ZrTi2V2N5 [No. 139], (1 1 0) slab, 4.2 Å film | PBEsol | surface energy 1.32 J/m2